First-principles data

[GAM] Pt5Se9Te (space group Cm) (remark: doubtful: it includes the strain energy of another functional's geometry): energy of formation = -0.13 eV/atom
[r2SCAN meta-GGA] MoCu3RuNi3 (space group Aem2, No. 39): energy of formation = 0.18 eV/atom